Computed values

At the transition-state theory on optB88-vdW//r²SCAN+rVV10 (no better than guessing on published processes) level, the initial uptake of MoOCl4 after the inhibitor aniline (100 Pa; a layer with a one-molecule gap in each cell wherever it stays) on bare Mo(110) vs. a-SiO₂ (4.1 OH/nm²) (precursor at 10 Pa) (remark: r2SCAN+rVV10 missed its lab check on sticking probabilities; first steps on ideal surfaces, not a film's selectivity; one patch of a glass that a learned potential made; the slab has a lower form; this approach missed its lab check on selectivity; uptake on Mo(110) may be too high) shows an orders of magnitude by which uptake on Mo(110) is faster than on SiO₂ at 250 °C of 1.1, an orders of magnitude by which uptake on Mo(110) is faster than on SiO₂ at 400 °C of 1.9 and an orders of magnitude by which uptake on Mo(110) is faster than on SiO₂ at 550 °C of 2.4.